Simulation summary

MoSi2-type Au$_2$Al, (101) surface, 12.4 Å film by GGA-PBEsol -> DOS near E$_F$ (about ±0.2 eV) 0.258 states/eV per atom
ZrSb [Cmcm], (010) surface, 15.6 Å film by GGA-PBEsol -> DOS near E$_F$ (about ±0.2 eV) 0.726 states/eV per atom
Mg$_6$Pd$_5$Sn [Immm], (001) surface, 13.3 Å film by GGA-PBEsol (remark: doubtful) -> DOS near E$_F$ (about ±0.2 eV) 0.364 states/eV per atom
RhNi$_3$ [Pm$\bar{3}$m], (111) surface, 6.2 Å film by rVV10 -> DOS near E$_F$ (about ±0.2 eV) 1.690 states/eV per atom, degree of spin polarisation around E$_F$ -62.32 %, largest atomic spin magnetic moment 0.972 μ_B, magnetocrystalline anisotropy energy E$_{MCA}$ (positive favors an easy axis) 0.063 meV per atom, magnetocrystalline anisotropy energy per unit film area (positive for an easy axis) 0.526 mJ/m², μ$_{orb}$ of the most magnetic element 0.077 μ_B